First-principles data

the reaction chain-C6* → 2 CCC* on Si-terminated IrSi(011) (axes b < a < c), chain-C6: a chain of bare carbon atoms / RPBE//rev-vdW-DF2 (remark: not checked against measurements) / reaction energy (each species adsorbed separately) 1.13 eV
bare Ru(0001) slab, reaction Ru(chd)(CO)3 → Ru(chd)(CO)2* + CO* (Ru(chd)(CO)3 = tricarbonyl(1,3-cyclohexadiene)ruthenium) at a full inhibitor layer of 3-hexyne (bound by hexyne → C6H9* + ½ H2; 3.2 per nm²), 1.57 nm² periodic slab model / rev-vdW-DF2//r2SCAN+rVV10 (remark: not checked against measurements) / reaction energy (from the separated reactants to the adsorbed products) -0.09 eV
reaction N2H4* → 2 NH2* on Mo/N-terminated β-Mo2N(001) / r2SCAN+rVV10//rev-vdW-DF2 (remark: not checked against measurements) / reaction energy (each species adsorbed separately) -2.37 eV
amorphous phase of SiO2, reaction Si-O + NH3 → Si-NH2 + H-O of one molecule with one Si-O bond, representative scissile bond of 1.63 Å, attacked Si center 4-fold coordinated by O, departing O 2-fold by Si with a bond angle of 126° / r2SCAN on r2SCAN+rVV10 geometries (remark: the same calculation in r2SCAN+rVV10 missed its lab check on reaction energies; a learned potential made the glass) / reaction energy (from the free gas and the empty glass, negative if favourable) 1.31 eV
reaction RhCp(CO)2* → Rh(cyclo[CCHCHCHCH])(CO)2* + H* on Rh(211) / r2SCAN+rVV10//rev-vdW-DF2 (remark: this method puts whole depositions too far uphill; a bond is so stretched that an adsorbate may be little more than its pieces; the slab's lower magnetic state isn't used) / reaction energy (each species adsorbed separately) 0.08 eV
the reaction NH3* + Br* → NH2* + HBr* on Al/Sc-terminated Al3Sc(111) / optB88-vdW//rev-vdW-DF2 (remark: not checked against measurements) / reaction energy (each species adsorbed separately) 1.44 eV
*MoOF → *MoF + *O over Mo(111) / optB88-vdW//rev-vdW-DF2 (remark: this method puts whole depositions too far uphill) / reaction energy (each species adsorbed separately) 0.17 eV
hydroxylated monoclinic ZrO2(001), with 7.5 bridging OH per nm², reaction O-H* + O-Hf(NMe2)3* → (O)2Hf(NMe2)2* + HNMe2 (later ligand exchange; following O-H* + Hf(NMe2)4 → O-Hf(NMe2)3* + HNMe2; the grafted Hf is bonded to two O and one OH of the surface), 1.07 nm² cell / r2SCAN+rVV10 (remark: not checked against measurements) / reaction energy (to the separated products, at the best site found) 0.58 eV
CC(O)O(ads) → CO2(ads) + C(ads) on Cu(111) / r2SCAN+rVV10//rev-vdW-DF2 (remark: not checked against measurements) / reaction energy (each species adsorbed separately) 0.47 eV
model native oxide of W: a-WO3, 4.1 OH nm⁻², reaction O-H* + HfCl4 → O-HfCl3* + HCl at a full inhibitor layer of acetic acid (bound by AcOH + OH* → C2H3O2* + H2O; 3.4 per nm²), 1.46 nm² periodic slab model / ωB97M-V//r2SCAN+rVV10 (remark: not checked against measurements; one patch of a glass that a learned potential made) / reaction energy (from the separated reactants to the adsorbed products) -0.94 eV / reaction energy (from the separated reactants to the separated products) -0.63 eV
bare W(110) slab, reaction C6H13S* → C6H13* + S* at a full inhibitor layer of hexanethiol (bound by HexSH → C6H13S* + ½ H2; 6.1 per nm²), 1.48 nm² periodic slab model / rev-vdW-DF2//r2SCAN+rVV10 (remark: r2SCAN+rVV10 missed its lab check on layers' densities and losses; the products may lie far above their lowest places; the reference surface relaxed to a lower form) / reaction energy (to the adsorbed products) -0.08 eV
loss of one H atom from adsorbed CH2N to the surface, forming HCN* and H*, on Al-terminated Al3Ti(110) / RPBE//rev-vdW-DF2 (remark: not checked against measurements) / reaction energy (each species adsorbed separately) 0.87 eV
the reaction Ir(cyclo[C(CH2)CHCHCHCH])* → Ir* + cyclo[C(CH2)CHCHCHCH]* on Ir(211) / rev-vdW-DF2 (remark: this method puts whole depositions too far uphill) / reaction energy (each species adsorbed separately) 0.44 eV
bare Pt(111) slab, reaction Hf(NMe2)4 → C8H23HfN4* + H* (by C-H scission; Hf(NMe2)4 = tetrakis(dimethylamido)hafnium) at a full inhibitor layer of butanethiol (bound by BuSH → C4H9S* + ½ H2; 5.4 per nm²), less one molecule per cell,, 1.67 nm² periodic slab model / rev-vdW-DF2//r2SCAN+rVV10 (remark: not checked against measurements; a product has no bond to the surface, and might desorb) / reaction energy (from the separated reactants to the adsorbed products) 0.65 eV
Si-rich a-SiN:H with 13 at.% H (Si52N56H16 model), reaction Si-N + HF → Si-F + H-N of one molecule with one Si-N bond, minimum over the sampled bonds of this type / r2SCAN+rVV10 (remark: this method missed its lab check on reaction energies; the glass is a bond-switching model) / reaction energy (from the free gas and the empty glass, negative if favourable) -1.91 eV
(001)-oriented Si with an otherwise Cl-saturated 2×1 surface reconstruction, reaction Br* + H* → HBr(g) (recombinative desorption) at the two atoms of one dimer (Ge-Br and Ge-H), computational cell spanning 2.36 nm^2 / r2SCAN+rVV10 (remark: not checked against measurements) / reaction energy (to the separated products) 2.28 eV / reaction energy (to the adsorbed products, before desorption) 1.62 eV / desorption energy of the gaseous product 0.67 eV
a-Si3N4 with an areal density of 4.3 per nm² for NH2 and 4.3 per nm² for NH, reaction N-H* + Ru(tmm)(CO)3 → N-Ru(CO)3(tmm·H)* (Ru(tmm)(CO)3 = tricarbonyl(trimethylenemethane)ruthenium) at a full inhibitor layer of HCOOH (bound by HCOOH + NH2* → CHO2* + NH3; 4.3 per nm²), less one molecule per cell,, 1.16 nm² periodic slab model / r2SCAN+rVV10 (remark: not checked against measurements; its edge-sharing tetrahedra may be unusually reactive; one patch of a glass that a learned potential made; the slab has a lower form) / reaction energy (from the separated reactants to the adsorbed products) -0.05 eV
bare Co(0001), reaction Mo(C6H6)2 → Mo(C6H6)* + C6H6*, 0.84 nm² cell / rev-vdW-DF2//r2SCAN+rVV10 (remark: not checked against measurements; a structure isn't fully relaxed) / reaction energy (from the separated reactants to the adsorbed products, with the surface annealed) -2.55 eV
otherwise H-covered In0.25Ga0.75N(0001), reaction CH3* + H* → CH4(g) (recombinative desorption) at two neighbouring top atoms (Ga-CH3 and Ga-H), H on three top atoms in four, 1.11 nm² cell / HSE06-D3(BJ)//r2SCAN+rVV10 (remark: not checked against measurements; one random arrangement of the alloy) / reaction energy (to the separated products) 2.19 eV / reaction energy (to the adsorbed products, before desorption) 1.88 eV / desorption energy of the gaseous product 0.30 eV
MoO2Cl2* + SiCl3* -> MoO2Cl* + SiCl4* on Si-terminated tetragonal MoSi2 (112) / optB88-vdW//rev-vdW-DF2 (remark: this method puts whole depositions too far uphill; the surface itself rearranges) / reaction energy (each species adsorbed separately) 0.47 eV
loss of one F atom from adsorbed AlClF2 to the surface, forming AlClF* and F*, on Al-terminated Al3Ta(110) / r2SCAN+rVV10//rev-vdW-DF2 (remark: this method puts whole depositions too far uphill) / reaction energy (each species adsorbed separately) 0.89 eV
loss of one Cl atom from adsorbed SiCl2F2 to the surface, forming SiClF2* and Cl*, on Si-terminated NiSi2(111) / optB88-vdW//rev-vdW-DF2 (remark: not checked against measurements) / reaction energy (each species adsorbed separately) -0.87 eV
SiH4(a) + Cl(a) → SiH3(a) + HCl(a) step on the Si termination of TiSi(210) (axis lengths b < c < a) / RPBE//rev-vdW-DF2 (remark: not checked against measurements) / reaction energy (each species adsorbed separately) 1.15 eV
dissociation of cyclo[CH(SiH)CHCHCHCH]* into cyclo[CH(Si)CHCHCHCH]* and H* on Si-terminated C54-TiSi2(111) / optB88-vdW//rev-vdW-DF2 (remark: not checked against measurements) / reaction energy (each species adsorbed separately) 0.10 eV